DFT results

Crystal  Space group  Functional  Remark  Energy of mixing from Ti3TlN and Ti3AlN in the Pm-3m structure [meV/atom]
Ti6AlTlN2  Fm-3m  PBEsol  doubtful: it includes the strain energy of another functional's geometry  10.37